| formula | method | d_reactant(Ta-N), leaving ligand [angstrom] | total Wiberg-Mayer bond index to the leaving ligand | relaxed force constant (1/compliance constant) of the scissile bond [N/m] | q_Bader(LG), reactant (LG = leaving group) [e] | electronic dissociation energy with fragments kept at their geometries in the reactant [kJ mol⁻¹] |
|---|---|---|---|---|---|---|
| the gas-phase reaction TaCl4(NMe2) → TaCl4 + NMe2 | PBE0-D3(BJ) | 1.899 | 1.25 | 458 | -0.30 | 428 |
| gas-phase reaction TaCl(NMe2)4 → TaCl(NMe2)3 + NMe2 | PBE0-D3(BJ) | 2.019 | 0.92 | 293 | -0.51 | 417 |